r2SCAN+rVV10 run on planar-constrained layered hexagonal phase of GaN with scandium occupying entire c-axis columns at a cation fraction of 25%, stress-free, Ga36Sc12N48 cell finished: a = 3.416 Å, unit-cell parameter c = 4.561 Å
RPBE on PBEsol geometries run on Al [Fm-3m], P on Al's site at the 1/2⟨110⟩ edge dislocation, Burgers vector 1/2⟨110⟩, line along ⟨112⟩, glide plane (111), one defect per 9.8 Å of line (remark: the same calculation in r2SCAN missed its lab check) finished: dislocation binding energy Eb (Eb > 0 means attraction) = 0.36 eV
LAK on r2SCAN geometries run on amorphous oxide with a metal composition of In:Ga:Zn = 2:1:2, O atom (bonded to 3 In and 1 Zn; 2.59 Å from the defect) at an O vacancy holding two H (charge 0; as two H on metals; the missing O was bonded to 3 In and 1 Ga; nearest metals Ga at 1.9 Å, In at 2.3 Å, In at 2.6 Å, In at 2.6 Å and Ga at 3.3 Å) (remark: such values missed their lab check; a learned potential made the glass) finished: NQCC C_Q for ¹⁷O = -1.72 MHz
r2SCAN meta-GGA run on amorphous oxide with a metal composition of In:Ga:Zn = 4:2:3, O atom (bonded to 2 In and 1 Zn; 2.98 Å from the defect) at interstitial H (charge +1; as a hydroxyl; nearest metals Zn at 2.4 Å, In at 2.5 Å, Zn at 2.6 Å, In at 2.7 Å and Ga at 3.0 Å) (remark: not checked against measurements; a learned potential made the glass; without the cell's charged background, about 0.2 eV higher per unit of positive charge; with the core hole its sign may differ) finished: ΔEB(O 1s, initial state) with respect to the pristine-film O average = 0.23 eV, ΔEB(O 1s, initial state) with respect to the same site in the defect-free cell = 0.09 eV
LC-ωPBE-D3(BJ)/SMD//B3LYP-D4 run on transformation of CH3C(O)OOH plus SiH(OH)(GeH3)2 into CH3COOH plus Si(OH)2(GeH3)2 under aqueous conditions, undissociated molecules at 1 mol/L in pure water, no explicit solvent (remark: checked against only a few measurements) finished: ΔrG(25 °C) = -438.2 kJ/mol
CCSD(T)//ωB97X-D3(BJ) run on gas-phase dissociative ionization e⁻ + tBuSH → StBu + H⁺ + 2 e⁻, parent molecule: tert-butanethiol (remark: not checked against measurements) finished: 0 K thermochemical threshold energy = 17.33 eV
harmonic transition-state theory on optB88-vdW//rev-vdW-DF2 run on reaction Ru(C2H5)Cp(CO)2* + O* → Ru(C2H4)Cp(CO)2* + OH* on Ru(10-15) precovered with 5.9 O per nm², 1.69 nm² cell (remark: the same calculation in rev-vdW-DF2 missed its lab check on clean surfaces' barriers; the layer rearranges into a higher form than its reference, and a lower one may exist; the search may have missed a lower arrangement of the layer; may be too fast, as any rise to the separated fragments isn't counted) finished: common logarithm of the rate constant of the forward reaction in s⁻¹ per site, at 200 °C and unit coverages = -6.3, common logarithm of the rate constant of the forward reaction in s⁻¹ per site, at 300 °C and unit coverages = -2.9, common logarithm of the rate constant of the forward reaction in s⁻¹ per site, at 400 °C and unit coverages = -0.5
r2SCAN+rVV10 run on Pca2₁ Hf0.5Zr0.5O2 with 6.25% V on cation sites and 3.12% N on anion sites, stress-free, one quasi-random Hf15Zr15V2O62N2 cell, single domain, axis 1 the long one and 3 along the polarization as counted from fluorite (remark: not checked against measurements; functionals disagree widely) finished: piezoelectric tensor component e33 = -1.69 C/m²